Calculations on Li<sub>2</sub>RhF<sub>6</sub> (P4<sub>2</sub>/mnm, no. 136) with GGA-PBE yield a net spin moment of 0.11 μB/atom.